Within DFT (r2SCAN), the (001) face of triclinic In₁₄CrGe₆S₂₈ (P1̄) is found to have a surface energy of 0.22 J/m². Within DFT (r2SCAN), the (001) face of monoclinic Cu₇Au₅ (C2/m) is found to have a surface energy of 1.08 J/m².